Relaxed structures from a DFT study of these cases:
- an O vacancy with added F near the interface of orthorhombic HfO2(100) on amorphous SiO2
- an O vacancy near the interface of orthorhombic HfO2(100) on amorphous SiO2

They can include metastable forms and reference structures, such as a clean host or a free molecule. Learned potentials proposed many of the starting structures, and made any amorphous part.

A periodic cell (FHf50O173Si37, net moment 1 μB), relaxed in HSE06:
261
Lattice="11.2608 0 0 0.0512 11.2991 0 0 0 25.829" pbc="T T T"
O 9.633 7.962 0.017
O 11.161 10.208 0.032
O 6.704 1.065 0.148
O 2.866 6.003 0.164
O 4.93 7.63 0.226
O 9.262 1.901 0.305
O 0.332 6.756 0.33
O 7.227 8.837 0.272
O 4.855 4.136 0.428
O 2.437 10.91 0.394
Hf 2.385 1.824 0.952
Hf 9.066 4.107 0.958
Hf 1.081 4.951 0.968
Hf 3.534 9.284 1.1
Hf 11.238 8.563 1.194
Hf 4.605 5.861 1.297
Hf 6.792 10.676 1.267
Hf 10.411 0.594 1.434
Hf 5.865 2.78 1.358
Hf 8.18 7.367 1.406
O 4.206 1.593 1.794
O 8.743 10.695 1.751
O 10.854 3.69 1.855
O 6.542 6.17 1.882
O 1.839 8.416 1.9
O 7.655 3.31 2.424
O 1.996 3.374 2.438
O 5.302 10.042 2.413
O 0.927 1.076 2.454
O 8.842 5.576 2.577
O 4.137 7.861 2.649
O 9.871 7.891 2.557
O 6.446 1.007 2.716
O 3.188 5.548 2.656
O 10.979 10.177 2.669
O 0.704 6.106 2.947
O 5.275 3.986 3.034
O 7.461 8.62 2.99
O 3.003 10.664 3.029
O 9.754 1.605 3.113
Hf 4.579 0.502 3.606
Hf 0.244 2.817 3.613
Hf 7.017 5.076 3.643
Hf 2.399 7.28 3.615
Hf 9.22 9.645 3.709
Hf 7.906 1.789 4.016
Hf 3.399 4.035 4.012
Hf 10.25 6.263 4.016
Hf 5.615 8.543 3.969
Hf 1.245 10.814 3.98
O 3.462 1.943 4.468
O 10.291 4.203 4.528
O 5.792 6.485 4.483
O 1.229 8.733 4.504
O 8.03 11.037 4.513
O 0.492 1.262 5.029
O 9.51 8.057 5.044
O 5.018 10.303 5.031
O 7.257 3.535 5.054
O 2.718 5.782 5.107
O 1.65 3.511 5.215
O 8.421 5.78 5.198
O 3.909 8.031 5.247
O 10.65 10.323 5.238
O 6.124 1.282 5.288
O 4.632 4.233 5.714
O 0.148 6.489 5.725
O 6.898 8.777 5.682
O 2.425 11.022 5.727
O 9.11 1.995 5.758
Hf 2.265 1.765 6.281
Hf 9.054 4.042 6.28
Hf 4.535 6.299 6.26
Hf 0.046 8.588 6.259
Hf 6.785 10.842 6.257
Hf 10.318 0.603 6.61
Hf 5.808 2.847 6.649
Hf 1.328 5.084 6.639
Hf 8.058 7.366 6.57
Hf 3.601 9.62 6.623
O 6.378 6.17 7.102
O 1.892 8.483 7.122
O 8.612 10.77 7.12
O 4.081 1.724 7.189
O 10.871 3.923 7.182
O 0.797 1.141 7.618
O 9.826 7.906 7.619
O 7.589 3.4 7.706
O 3.12 5.616 7.665
O 5.377 10.179 7.665
O 8.732 5.635 7.816
O 10.979 10.144 7.785
O 6.44 1.153 7.916
O 1.957 3.363 7.913
O 4.242 7.92 7.853
O 0.747 6.214 8.322
O 7.452 8.468 8.316
O 9.71 1.694 8.436
O 5.23 3.938 8.409
O 3.041 10.752 8.37
Hf 2.468 7.359 8.844
Hf 9.111 9.682 8.803
Hf 4.68 0.592 8.94
Hf 0.172 2.818 8.938
Hf 6.916 5.172 8.882
Hf 10.164 6.365 9.165
Hf 1.185 10.701 9.227
Hf 7.857 1.874 9.306
Hf 3.403 4.001 9.304
Hf 5.662 8.649 9.282
O 1.184 8.682 9.643
O 5.668 6.558 9.678
O 10.29 4.313 9.83
O 7.986 11.146 9.788
O 3.502 1.952 9.93
O 0.584 1.169 10.194
O 2.72 5.781 10.222
O 9.53 8.108 10.196
O 5.077 10.386 10.3
O 10.437 10.362 10.262
O 7.265 3.678 10.396
O 8.378 5.919 10.377
O 3.834 8.133 10.545
O 6.111 1.45 10.6
O 1.593 3.497 10.593
O 4.615 4.26 11.037
O 0.05 6.558 10.974
O 6.948 8.889 10.956
O 9.109 2.163 11.111
O 2.461 10.877 11.108
Hf 11.252 8.708 11.327
Hf 4.458 6.335 11.407
Hf 2.231 1.565 11.502
Hf 9.007 4.226 11.47
Hf 6.78 10.938 11.59
Hf 10.112 0.47 11.668
Hf 1.214 5.226 11.799
Hf 8.199 7.511 11.816
Hf 5.91 3.041 12.082
O 6.367 6.295 12.148
F 1.819 8.278 12.23
Hf 3.552 9.534 12.189
O 8.521 11.056 12.446
O 10.828 3.945 12.496
O 0.394 1.48 12.685
O 2.964 5.864 12.768
O 3.58 1.131 12.941
O 9.841 8.197 12.851
O 10.996 10.298 12.898
O 8.787 5.781 12.953
O 6.188 1.283 13.118
O 4.633 7.722 13.113
O 5.211 10.406 13.061
O 1.942 3.333 13.244
O 7.493 3.784 13.195
Si 0.343 2.896 13.433
O 7.28 8.22 13.527
O 4.601 3.492 13.59
Si 6.097 7.177 13.55
O 0.786 5.86 13.729
Si 4.868 0.578 13.758
Si 10.324 9.274 13.979
O 2.739 9.827 14.007
Si 7.829 5.132 14.116
Si 2.261 6.127 14.274
Si 3.212 3.541 14.36
O 6.486 5.969 14.599
O 0.354 8.711 14.754
O 11.044 2.736 14.888
O 2.905 4.919 15.135
O 2.567 7.454 15.109
Si 1.928 8.944 15.072
O 9.219 9.614 15.111
O 4.806 0.72 15.384
O 2.882 2.377 15.441
O 8.715 4.986 15.455
O 0.392 0.331 15.961
Si 11.04 1.794 16.198
Si 4.118 1.864 16.341
O 9.527 7.356 16.411
O 5.039 3.204 16.514
O 9.485 1.6 16.585
Si 9.242 8.944 16.602
O 1.884 9.575 16.579
Si 9.408 5.775 16.698
O 10.797 5.019 17.05
Si 0.641 10.47 17.099
O 0.561 2.63 17.335
O 7.472 3.12 17.276
O 7.829 9.155 17.419
O 10.509 9.648 17.35
Si 6.019 3.631 17.723
O 3.687 1.421 17.843
Si 8.657 2.204 17.829
Si 11.053 3.819 18.12
O 6.08 5.201 18.132
O 8.614 5.595 18.076
O 0.999 11.249 18.473
O 8.003 0.996 18.663
O 9.69 3.12 18.685
Si 7.097 8.925 18.879
O 5.547 2.794 19.018
Si 7.332 5.832 18.988
O 5.478 9.057 19.156
Si 4.252 1.88 19.311
O 0.675 4.319 19.344
O 7.332 7.398 19.299
O 1.276 6.889 19.675
Si 8.449 0.118 19.939
O 7.804 9.967 19.892
Si 0.363 10.926 19.924
O 10.081 11.294 19.932
O 4.714 0.567 20.102
O 0.529 9.347 20.079
O 3.291 2.681 20.358
O 7.458 5.072 20.4
Si 1.166 5.431 20.37
O 3.078 8.72 20.37
Si 1.547 8.221 20.558
Si 4.686 8.785 20.57
O 2.634 5.104 20.921
O 1 0.445 21.116
O 5.08 4.356 21.21
O 8.051 0.914 21.261
O 5.18 7.44 21.326
Si 3.566 3.907 21.418
Si 4.693 0.196 21.68
Si 6.584 4.628 21.68
O 0.181 5.516 21.654
O 5.055 9.924 21.662
O 1.082 7.924 22.084
O 7.238 3.275 22.245
O 3.274 0.465 22.342
Si 7.263 1.681 22.405
Si 1.699 0.664 22.54
O 5.774 1.07 22.497
O 6.497 5.785 22.813
Si 0.452 6.613 22.821
Si 5.453 7.026 22.871
O 3.361 3.659 23.01
O 1.383 2.133 23.14
O 4.078 6.686 23.632
O 1.254 10.88 23.649
O 10.353 6.754 23.672
O 6.151 8.227 23.729
O 8.089 1.412 23.773
O 1.611 6.206 23.849
Si 2.502 2.842 24.12
Si 2.82 6.946 24.651
O 3.3 1.73 24.952
O 2.65 8.469 25.156
Si 5.854 8.669 25.235
Si 1.143 11.054 25.235
Si 7.896 1.914 25.267
Si 10.139 6.42 25.26
O 1.863 3.563 25.485
O 10.628 4.775 25.518
O 7.402 3.409 25.626
O 5.184 10.089 25.633
O 0.574 1.217 25.757
O 8.592 5.875 25.806

A periodic cell (FHf50O173Si37, net moment 1 μB), relaxed in HSE06:
261
Lattice="11.2608 0 0 0.0512 11.2991 0 0 0 25.829" pbc="T T T"
O 9.645 7.973 0.011
O 11.165 10.222 0.035
O 6.713 1.077 0.156
O 2.877 6.009 0.163
O 4.941 7.639 0.224
O 9.272 1.914 0.303
O 0.342 6.767 0.326
O 7.239 8.848 0.266
O 4.867 4.146 0.428
O 2.445 10.917 0.388
Hf 2.396 1.835 0.95
Hf 9.075 4.119 0.958
Hf 1.09 4.961 0.961
Hf 3.545 9.292 1.089
Hf 11.249 8.575 1.191
Hf 4.617 5.872 1.296
Hf 6.804 10.684 1.266
Hf 10.422 0.61 1.436
Hf 5.877 2.793 1.362
Hf 8.192 7.381 1.403
O 4.218 1.606 1.791
O 8.754 10.711 1.754
O 10.864 3.704 1.853
O 6.553 6.19 1.883
O 1.851 8.43 1.895
O 0.939 1.093 2.45
O 7.667 3.324 2.427
O 2.01 3.391 2.437
O 5.31 10.056 2.406
O 8.852 5.592 2.574
O 4.148 7.878 2.648
O 9.881 7.907 2.553
O 6.458 1.016 2.728
O 3.202 5.566 2.657
O 10.992 10.191 2.67
O 0.716 6.124 2.944
O 5.287 4.006 3.032
O 7.473 8.645 2.986
O 3.015 10.684 3.023
O 9.766 1.623 3.115
Hf 4.589 0.512 3.603
Hf 0.255 2.838 3.613
Hf 7.029 5.096 3.643
Hf 2.41 7.295 3.61
Hf 9.236 9.66 3.71
Hf 7.919 1.808 4.024
Hf 3.413 4.058 4.014
Hf 10.26 6.281 4.013
Hf 5.629 8.559 3.965
Hf 1.259 10.834 3.977
O 3.488 1.967 4.467
O 10.3 4.226 4.525
O 5.805 6.504 4.484
O 1.247 8.751 4.504
O 8.066 11.058 4.534
O 0.511 1.282 5.017
O 9.524 8.074 5.042
O 5.043 10.322 5.026
O 7.272 3.559 5.057
O 2.733 5.805 5.111
O 1.668 3.534 5.216
O 8.428 5.808 5.194
O 3.928 8.052 5.249
O 10.669 10.337 5.241
O 6.156 1.297 5.313
O 4.654 4.253 5.715
O 0.163 6.512 5.72
O 6.913 8.8 5.681
O 2.458 11.046 5.713
O 9.129 2.026 5.758
Hf 2.293 1.791 6.267
Hf 9.063 4.081 6.287
Hf 4.545 6.317 6.265
Hf 0.068 8.595 6.253
Hf 6.821 10.853 6.276
Hf 10.321 0.626 6.596
Hf 8.061 7.391 6.581
Hf 3.635 9.64 6.61
Hf 5.832 2.873 6.654
Hf 1.343 5.115 6.655
O 6.38 6.202 7.115
O 1.91 8.525 7.128
O 4.108 1.755 7.193
O 10.887 3.959 7.173
O 8.641 10.791 7.164
O 0.821 1.144 7.582
O 9.818 7.95 7.615
O 7.607 3.425 7.71
O 3.143 5.628 7.672
O 5.391 10.207 7.665
O 8.735 5.675 7.806
O 11.028 10.161 7.776
O 6.491 1.154 7.942
O 1.969 3.38 7.918
O 4.25 7.948 7.863
O 0.762 6.268 8.321
O 7.462 8.526 8.333
O 3.071 10.814 8.337
O 9.735 1.727 8.424
O 5.24 3.943 8.419
Hf 9.208 9.666 8.825
Hf 4.717 0.637 8.937
Hf 0.169 2.87 8.93
Hf 6.929 5.196 8.892
Hf 2.481 7.39 8.85
Hf 1.237 10.792 9.124
Hf 10.154 6.441 9.197
Hf 7.894 1.899 9.324
Hf 3.413 4.017 9.316
Hf 5.672 8.663 9.301
O 5.67 6.572 9.692
O 1.374 8.806 9.711
O 10.297 4.331 9.842
O 8.204 11.186 9.94
O 3.512 1.951 9.969
O 0.618 1.21 10.105
O 2.707 5.801 10.231
O 9.349 8.164 10.305
O 10.643 10.337 10.266
O 5.049 10.428 10.29
O 7.261 3.683 10.39
O 8.361 5.925 10.387
O 6.145 1.438 10.583
O 1.595 3.508 10.602
O 3.861 8.151 10.578
O 4.618 4.275 11.037
O 11.267 6.539 11.008
O 6.865 8.907 11.017
O 9.099 2.183 11.128
O 2.29 10.843 11.098
Hf 11.226 8.591 11.258
Hf 4.442 6.353 11.426
Hf 2.165 1.556 11.49
Hf 9 4.243 11.469
Hf 9.957 0.397 11.632
Hf 6.739 10.926 11.624
Hf 1.205 5.204 11.815
Hf 8.144 7.505 11.873
Hf 5.89 3.033 12.066
O 6.335 6.289 12.182
F 1.792 8.237 12.237
Hf 3.485 9.555 12.185
O 10.801 3.953 12.505
O 0.281 1.457 12.603
O 8.448 11.042 12.561
O 2.957 5.815 12.781
O 10.952 10.259 12.833
O 3.485 0.986 12.926
O 9.839 8.126 12.867
O 8.745 5.756 12.97
O 6.1 1.26 13.092
O 5.187 10.359 13.065
O 1.884 3.257 13.239
O 7.443 3.761 13.203
O 4.585 7.697 13.15
Si 0.27 2.843 13.404
O 4.524 3.396 13.551
Si 6.048 7.161 13.595
O 7.233 8.203 13.593
O 0.778 5.833 13.739
Si 4.804 0.528 13.753
Si 10.33 9.24 13.947
O 2.725 9.787 14.022
Si 7.784 5.105 14.127
Si 2.253 6.089 14.286
Si 3.156 3.481 14.353
O 6.438 5.931 14.622
O 0.353 8.698 14.744
O 10.992 2.673 14.865
O 2.877 4.86 15.133
O 2.552 7.409 15.135
Si 1.92 8.903 15.088
O 9.229 9.594 15.085
O 4.769 0.68 15.378
O 2.846 2.325 15.446
O 8.681 4.957 15.458
O 0.387 0.299 15.954
Si 11.02 1.755 16.191
Si 4.093 1.827 16.34
O 9.505 7.335 16.394
O 5.021 3.163 16.498
O 9.472 1.547 16.6
Si 9.231 8.927 16.575
O 1.871 9.539 16.593
Si 9.391 5.755 16.684
O 10.785 5.002 17.026
Si 0.626 10.442 17.096
O 0.543 2.616 17.31
O 7.458 3.081 17.263
O 10.493 9.623 17.342
O 7.817 9.147 17.394
Si 6.006 3.599 17.704
O 3.673 1.391 17.846
Si 8.645 2.175 17.832
Si 11.04 3.805 18.1
O 6.072 5.172 18.106
O 8.61 5.569 18.07
O 0.978 11.237 18.464
O 7.991 0.983 18.685
O 9.68 3.105 18.671
Si 7.092 8.911 18.856
O 5.532 2.776 19.006
Si 7.317 5.81 18.966
O 5.477 9.059 19.15
Si 4.242 1.86 19.31
O 0.66 4.314 19.325
O 7.308 7.378 19.259
O 1.276 6.881 19.666
Si 8.444 0.091 19.947
O 7.815 9.934 19.878
Si 0.359 10.916 19.922
O 10.077 11.28 19.947
O 4.715 0.555 20.108
O 0.535 9.337 20.074
O 3.282 2.661 20.357
O 7.444 5.064 20.384
Si 1.16 5.42 20.354
O 3.085 8.709 20.367
Si 1.553 8.211 20.55
Si 4.692 8.78 20.566
O 2.631 5.089 20.897
O 1.004 0.438 21.109
O 5.075 4.338 21.201
O 8.035 0.867 21.278
O 5.192 7.435 21.321
Si 3.56 3.895 21.407
O 0.188 5.508 21.648
Si 4.692 0.186 21.686
Si 6.579 4.614 21.667
O 5.059 9.915 21.665
O 1.092 7.915 22.077
O 7.241 3.259 22.221
O 3.271 0.451 22.345
Si 7.258 1.667 22.407
Si 1.697 0.66 22.535
O 5.766 1.066 22.508
O 6.495 5.768 22.804
Si 0.461 6.606 22.814
Si 5.462 7.019 22.866
O 3.354 3.662 23.002
O 1.383 2.13 23.135
O 4.087 6.687 23.628
O 1.247 10.881 23.648
O 10.363 6.756 23.666
O 6.167 8.216 23.727
O 8.088 1.418 23.776
O 1.619 6.203 23.847
Si 2.501 2.843 24.114
Si 2.827 6.948 24.646
O 3.303 1.736 24.947
O 2.659 8.472 25.149
Si 5.866 8.674 25.228
Si 1.147 11.065 25.233
Si 7.903 1.925 25.268
Si 10.148 6.43 25.255
O 1.868 3.57 25.479
O 10.636 4.785 25.515
O 7.411 3.421 25.627
O 5.197 10.096 25.622
O 0.583 1.228 25.756
O 8.602 5.887 25.805

A periodic cell (FHf50O173Si37, charge -1), relaxed in HSE06:
261
Lattice="11.2608 0 0 0.0512 11.2991 0 0 0 25.829" pbc="T T T"
O 9.648 7.968 0.001
O 11.166 10.216 0.024
O 6.717 1.069 0.158
O 2.882 6.003 0.159
O 4.944 7.631 0.223
O 9.277 1.912 0.295
O 0.348 6.766 0.316
O 7.243 8.848 0.256
O 4.875 4.146 0.417
O 2.444 10.914 0.382
Hf 2.393 1.832 0.956
Hf 9.076 4.117 0.959
Hf 1.093 4.963 0.976
Hf 3.546 9.298 1.106
Hf 11.251 8.572 1.187
Hf 4.62 5.864 1.303
Hf 6.808 10.676 1.276
Hf 10.422 0.609 1.436
Hf 5.875 2.791 1.362
Hf 8.192 7.38 1.398
O 8.759 10.714 1.744
O 4.218 1.605 1.784
O 10.866 3.699 1.847
O 6.556 6.19 1.878
O 1.852 8.424 1.888
O 0.942 1.089 2.442
O 7.665 3.319 2.421
O 2.007 3.386 2.432
O 5.302 10.049 2.401
O 9.88 7.904 2.539
O 3.189 5.558 2.648
O 8.853 5.589 2.563
O 4.144 7.871 2.649
O 6.454 1.011 2.729
O 10.995 10.187 2.66
O 0.712 6.122 2.929
O 5.283 4.018 3.016
O 7.468 8.658 2.964
O 3.014 10.678 3.006
O 9.766 1.62 3.108
Hf 4.589 0.505 3.611
Hf 0.252 2.836 3.62
Hf 7.032 5.095 3.644
Hf 2.408 7.291 3.615
Hf 9.241 9.657 3.711
Hf 7.92 1.803 4.033
Hf 3.413 4.055 4.018
Hf 10.257 6.279 4.013
Hf 5.629 8.56 3.969
Hf 1.258 10.831 3.978
O 3.493 1.968 4.454
O 10.299 4.224 4.515
O 5.813 6.507 4.479
O 1.249 8.749 4.495
O 8.072 11.055 4.527
O 0.514 1.276 5.005
O 9.522 8.068 5.017
O 5.041 10.32 5.019
O 7.268 3.558 5.051
O 2.733 5.802 5.103
O 1.67 3.528 5.209
O 8.427 5.803 5.18
O 10.671 10.334 5.229
O 6.17 1.29 5.319
O 3.931 8.048 5.25
O 4.658 4.252 5.704
O 0.169 6.509 5.702
O 6.915 8.807 5.663
O 2.466 11.045 5.696
O 9.131 2.023 5.753
Hf 2.292 1.787 6.271
Hf 9.06 4.084 6.298
Hf 4.536 6.313 6.274
Hf 0.067 8.593 6.254
Hf 6.843 10.848 6.297
Hf 10.314 0.617 6.609
Hf 8.033 7.383 6.572
Hf 3.639 9.64 6.615
Hf 5.835 2.873 6.659
Hf 1.339 5.113 6.66
O 6.365 6.189 7.112
O 1.909 8.509 7.117
O 4.114 1.76 7.172
O 10.889 3.954 7.155
O 8.663 10.779 7.169
O 0.816 1.156 7.568
O 9.781 7.938 7.555
O 5.392 10.204 7.646
O 7.61 3.419 7.708
O 3.145 5.621 7.668
O 8.726 5.676 7.791
O 11.08 10.159 7.752
O 6.497 1.148 7.944
O 1.971 3.383 7.914
O 4.236 7.948 7.878
O 0.76 6.257 8.306
O 7.447 8.499 8.324
O 3.071 10.842 8.308
O 9.736 1.731 8.421
O 5.241 3.937 8.416
Hf 9.288 9.59 8.842
Hf 4.717 0.644 8.933
Hf 0.164 2.882 8.929
Hf 6.944 5.19 8.898
Hf 2.451 7.398 8.853
Hf 1.25 10.815 9.132
Hf 10.147 6.516 9.203
Hf 7.903 1.872 9.343
Hf 3.414 4.029 9.314
Hf 5.682 8.646 9.31
O 5.672 6.55 9.702
O 10.3 4.327 9.841
O 1.512 8.884 9.766
O 3.514 1.967 9.95
O 8.223 11.183 9.973
O 0.645 1.238 10.09
O 2.706 5.815 10.233
O 5.054 10.428 10.249
O 10.662 10.373 10.264
O 7.26 3.677 10.393
O 8.355 5.922 10.386
O 9.211 8.197 10.367
O 6.135 1.437 10.586
O 1.601 3.532 10.602
O 3.892 8.136 10.606
O 4.609 4.265 11.042
O 11.241 6.518 11.005
O 9.097 2.188 11.138
O 6.797 8.89 11.068
O 2.341 10.899 11.117
Hf 11.188 8.562 11.156
Hf 4.447 6.344 11.441
Hf 2.17 1.596 11.491
Hf 9.011 4.249 11.453
Hf 6.721 10.912 11.617
Hf 9.922 0.383 11.651
Hf 1.196 5.215 11.818
Hf 8.123 7.499 11.916
Hf 5.893 3.034 12.073
O 6.328 6.26 12.219
F 1.756 8.232 12.231
Hf 3.44 9.529 12.16
O 10.799 3.968 12.512
O 0.284 1.48 12.584
O 8.408 11.037 12.585
O 2.943 5.821 12.784
O 9.835 8.147 12.86
O 10.926 10.324 12.875
O 3.472 1.092 12.962
O 8.75 5.748 12.983
O 5.12 10.384 13.033
O 6.087 1.263 13.1
O 1.881 3.287 13.244
O 7.452 3.745 13.215
O 4.575 7.665 13.192
Si 0.271 2.853 13.396
O 4.545 3.449 13.572
Si 6.034 7.134 13.633
O 7.209 8.187 13.645
Si 4.776 0.547 13.744
O 0.767 5.844 13.75
Si 10.329 9.255 13.932
O 2.707 9.794 14.015
Si 7.79 5.087 14.132
Si 3.162 3.504 14.349
Si 2.244 6.101 14.288
O 6.447 5.902 14.656
O 0.339 8.712 14.757
O 10.997 2.679 14.862
O 2.874 4.878 15.14
O 2.538 7.419 15.144
Si 1.908 8.912 15.08
O 9.223 9.59 15.085
O 4.754 0.682 15.378
O 2.846 2.354 15.453
O 8.698 4.941 15.464
O 0.388 0.302 15.952
Si 11.025 1.76 16.181
Si 4.09 1.835 16.334
O 9.507 7.33 16.405
O 5.031 3.163 16.508
O 9.477 1.556 16.596
Si 9.234 8.924 16.565
O 1.87 9.545 16.594
Si 9.397 5.75 16.685
O 10.794 5.006 17.042
Si 0.622 10.443 17.089
O 0.548 2.614 17.308
O 7.466 3.083 17.279
O 10.489 9.625 17.345
O 7.821 9.142 17.397
Si 6.011 3.597 17.712
O 3.668 1.402 17.845
Si 8.656 2.175 17.833
Si 11.05 3.801 18.102
O 6.074 5.169 18.121
O 8.613 5.562 18.072
O 0.968 11.242 18.461
O 8.008 0.975 18.681
O 9.691 3.099 18.678
Si 7.097 8.905 18.854
O 5.537 2.771 19.014
Si 7.326 5.806 18.971
O 5.48 9.046 19.146
Si 4.241 1.86 19.307
O 0.672 4.301 19.33
O 7.32 7.374 19.268
O 1.279 6.873 19.663
Si 8.446 0.086 19.949
O 7.806 9.934 19.882
Si 0.363 10.913 19.92
O 10.077 11.258 19.967
O 4.707 0.548 20.099
O 0.551 9.335 20.066
O 3.288 2.661 20.362
O 7.453 5.061 20.391
Si 1.169 5.413 20.354
O 3.093 8.694 20.366
Si 1.558 8.203 20.547
Si 4.699 8.771 20.564
O 2.641 5.09 20.898
O 1.007 0.439 21.105
O 5.082 4.339 21.206
O 8.036 0.876 21.272
O 5.202 7.43 21.322
Si 3.567 3.894 21.413
O 0.196 5.5 21.648
Si 4.691 0.182 21.678
Si 6.585 4.614 21.673
O 5.064 9.913 21.657
O 1.088 7.911 22.07
O 7.244 3.259 22.229
O 3.272 0.442 22.34
Si 7.258 1.665 22.408
Si 1.698 0.66 22.534
O 5.764 1.066 22.495
O 6.503 5.77 22.808
Si 0.466 6.601 22.815
Si 5.466 7.018 22.87
O 3.358 3.66 23.005
O 1.388 2.133 23.127
O 4.089 6.681 23.624
O 1.246 10.882 23.643
O 10.366 6.747 23.661
O 6.163 8.22 23.726
O 8.083 1.407 23.775
O 1.629 6.203 23.84
Si 2.501 2.842 24.119
Si 2.834 6.947 24.65
O 3.301 1.729 24.942
O 2.667 8.472 25.143
Si 5.863 8.673 25.232
Si 1.147 11.062 25.231
Si 7.904 1.918 25.27
Si 10.152 6.425 25.254
O 1.869 3.569 25.48
O 10.639 4.784 25.515
O 7.412 3.415 25.62
O 5.194 10.093 25.624
O 0.583 1.226 25.748
O 8.602 5.883 25.796
